Computed values

shorted Al0.86Sc0.14N thin-film capacitor (wurtzite structure, (0001) orientation) with MoN(0001) electrodes terminated by molybdenum, 8 cation planes thick, ordered alloy with zigzag chains of the rarer cation, NiAs-type MoN strained to fit the film, abrupt single-domain model, planes counted from the interface that the polarization points away from by r2SCAN+rVV10 (remark: not checked against measurements) → g(EF) for cation layer 1 0.019 per eV per cation, g(EF) for cation layer 2 0.0015 per eV per cation, g(EF) for cation layer 3 0.00018 per eV per cation, g(EF) for cation layer 4 3.1e-05 per eV per cation, g(EF) for cation layer 5 0.00015 per eV per cation, g(EF) for cation layer 6 0.00088 per eV per cation
bare rutile TiO2(110), ordered monolayer of the amine C12H27N (R-NH2 → RNH2*, R = dodecyl), 3.49 molecules per nm², 2 per cell by rev-vdW-DF2 (remark: this kind of calculation missed its lab check; sensitive to the slab's thickness) → SAM thickness (uncoated surface's top atom to molecules' top atom, H atoms excluded) 9.7 Å
vertical stack of monolayer HfSe2 (top) and polar monolayer CuBiP2Se6 (bottom), √3×√3 on 1×1 cells, rotated by 30°, the polar layer strained to fit, the polar layer's dipole towards HfSe2, which lies on its side with the Cu by optB86b-vdW (remark: not checked against measurements) → conduction band discontinuity, Ec(HfSe2) − Ec(polar layer) -0.825 eV, E_CBM(HfSe2) − E_vac(below the polar layer) -5.347 eV
cubic boron arsenide in F-43m, C_{As}–Si_{B}, in its lowest form at each charge by r2SCAN (remark: not checked against measurements) → lowest principal elastic dipole moment at charge 0 (positive sign: defect expands the lattice) -4.7 eV, second-largest principal component of the elastic dipole tensor for charge state 0 (positive if the defect expands the lattice) -4.7 eV, elastic dipole tensor, max. principal value (q = 0, > 0 for expansion) -3.2 eV
amorphous Ga-Zn oxide (Ga:Zn = 1:1), O atom (bonded to 2 Ga and 2 Zn; to 2 Ga and 1 Zn without the defect; 1.59 Å from the defect) at an O vacancy (charge +2; the missing O was bonded to 3 Ga; nearest metals Ga at 1.8 Å, Ga at 1.8 Å, Ga at 2.3 Å, Zn at 3.3 Å and Zn at 3.4 Å) by r2SCAN (remark: such values missed their lab check; a learned potential made the glass; includes a lasting rearrangement of the glass) → ¹⁷O quadrupolar coupling constant C_Q -3.14 MHz, electric field gradient asymmetry parameter 0.73
rhombohedral lanthanum aluminate, Fe_{i} by HSE06 (remark: a lower state may be missing; this method missed its lab check on levels) → FWHM at 300 K of the luminescence from hole capture by a centre of charge +1 0.64 eV
amorphous SiO2 with 2.1 OSiMe3 and 2.1 OH per nm², etch step (*O)3Si(OH) + HF(g) + NH3(g) → (*O)2SiF(OH) + *OH + NH3(g) (HF breaking the Si-O back bond, with NH3 as the proton's relay), at the Si that starts bonded to O at 1.60, O at 1.61, O at 1.62 and O at 1.65 Å, whose 1.61 Å bond breaks, 1.45 nm² cell by HSE06-D3(BJ)//r2SCAN+rVV10 with a ωB97M-V cluster correction (remark: not checked against measurements; a better way to the gas may need less; one patch of a glass that a learned potential made; one site of one small amorphous model) → energy required to desorb the volatile reaction product 0.55 eV
the reaction CH3N(C)CHCNC* → CH3N(C)CHC* + CN* on Co(0001) by RPBE//rev-vdW-DF2 (remark: not checked against measurements) → ΔrE for separately adsorbed species -0.33 eV
In2O3 in the amorphous state, O atom (bonded to 4 In; 3.35 Å from the defect) at an O vacancy (charge 0; the missing O was bonded to 4 In; nearest metals In at 1.7 Å, In at 2.0 Å, In at 2.3 Å, In at 2.7 Å and In at 3.4 Å) by r2SCAN (remark: not checked against measurements; a learned potential made the glass; with the core hole its sign may differ) → initial-state contribution to the O 1s binding energy shift from the average over O atoms in the defect-free film 0.11 eV, defect-induced initial-state shift in the O 1s binding energy of the same atom -0.04 eV
amorphous multicomponent oxide with In, Ga and Zn cations in a mole ratio of 1:4:1, Ga atom (bonded to 5 O at 1.87 to 2.09 Å), defect-free, quenched sample 8 by HSE06 on r2SCAN geometries (remark: such values missed their lab check; a learned potential made the glass) → NQCC C_Q for Ga-71 -11.7 MHz
In-Zn-O in the amorphous phase (In:Zn at. ratio 1:1), O atom (bonded to 2 In and 2 Zn; 3.89 Å from the defect) at interstitial H (charge -1; as a hydroxyl; nearest metals Zn at 2.5 Å, Zn at 2.6 Å, Zn at 2.7 Å, In at 2.9 Å and Zn at 3.2 Å) by r2SCAN (remark: not checked against measurements; a learned potential made the glass; it may ionize in a larger cell; metals trap two of the electrons, and in HSE06 such forms are almost never as stable as charge +1; without the cell's charged background, about 0.2 eV higher per unit of positive charge; with the core hole its sign may differ) → initial-state contribution to the O 1s binding energy shift from the average over O atoms in the defect-free film 0.15 eV, defect-induced initial-state shift in the O 1s binding energy of the same atom 0.09 eV
wurtzite AlN in P63mc, Pd on Al's site, charge +1, spin 1, about C3v symmetry, nucleus: Al with 4 N at 1.87 to 1.93 Å, 3.19 Å from the atom with the most spin, mean of 3 alike by r2SCAN on HSE06 geometries (remark: the isotropic part lacks core polarization) → isotropic hyperfine parameter a for ²⁷Al 3.87 MHz, ²⁷Al dipolar hyperfine coupling b (A∥ = a_iso + 2b) 0.51 MHz
bare (001) surface of monoclinic HfO2, C atom (in C4H13N2Si; bonded to 3 H and N; one of 4 alike) of reacted SiH(NMe2)3 (split into C4H13N2Si (on Hf and O) and C2H6N (on Hf)), coverage 0.95 per nm² by HSE06 ΔSCF on r2SCAN+rVV10 geometries (remark: not checked against measurements; the surface is metastable, as it has a lower form; other products may be lower) → C 1s BE shift relative to C coordinated to 3 H and one N in tris(dimethylamino)silane (TDMAS) vapor 0.18 eV
cubic Sc2O3 in Ia-3, vacancy of Sc next to interstitial H, charge 0, C1 symmetry, atom: the defect's O, with 1 O and 3 Sc as neighbours by r2SCAN → on-site IFC along the stiffest principal axis (rest of the lattice fixed) 22.2 eV/Å², middle eigenvalue of the on-site force-constant matrix with all other atoms held fixed 11.7 eV/Å², on-site force constant along the softest direction (all other atoms fixed) 4.87 eV/Å²
bare Ru(0001) surface, band of the C-H stretch of CH bonded to two C and two Ru (one mode per cell) at the reacting site before the step C5H5* → C5H4* + H* (earlier: Cp is adsorbed alone), 1.0 nm² cell by r2SCAN+rVV10 (remark: not checked against measurements) → out-of-plane IR intensity per cell 0.2 km/mol
Al(CH3)3(ads) → Al(CH3)2(ads) + CH3(ads) on Al-terminated CuAl2(001) (θ phase) precovered with 2.2×10¹⁴ dmap per cm², 1.83 nm² cell, dmap: 1-dimethylamino-2-propoxide by rev-vdW-DF2 (remark: this method missed its lab check on clean surfaces' barriers; the surface itself rearranges; the layer rearranges into a higher form than its reference, and a lower one may exist; getting through the layer probably has a higher barrier) → reverse activation energy relative to the separately adsorbed products 0.73 eV